Calculated properties

initially bare RuAl(110), after adsorbing 12.0 F per nm², removal of one surface atom as RuF5(g), 1.00 nm² cell by rev-vdW-DF2//r²SCAN+rVV10 (remark: not checked against measurements; a rebuilt layer, which a real surface needn't reach; an upper bound; r2SCAN+rVV10's magnetism here may be an artefact) -> removal energy (at the easiest site found, with any ligands taken from the surface) 13.75 eV
initially unpassivated copper (100) surface with iodine adsorbed to an areal density of 1.0 atoms/nm², removal of one surface atom as Cu(g), 1.01 nm² cell by r²SCAN+rVV10 (remark: not checked against measurements; an upper bound) -> removal energy (at the easiest site found, with any ligands taken from the surface) 4.64 eV
rearranged form of hydroxylated hexagonal La2O3(0001), with OH, after adsorbing 3.3 HCl per nm², removal of one surface atom as H2O(g), 1.20 nm² cell by RPBE//r²SCAN+rVV10 (remark: not checked against measurements; a rebuilt layer, which a real surface needn't reach; an upper bound) -> removal energy (at the easiest site found, with any ligands taken from the surface) 0.91 eV
2D MoS2 (one monolayer thick) after uptake of 8.6 Cl atoms per nm², removal of one surface atom as SCl2(g), 1.40 nm² cell by RPBE//r²SCAN+rVV10 (remark: not checked against measurements; a rebuilt layer, which a real surface needn't reach; an upper bound; its electronic state is in doubt) -> removal energy (at the easiest site found, with any ligands taken from the surface) 1.03 eV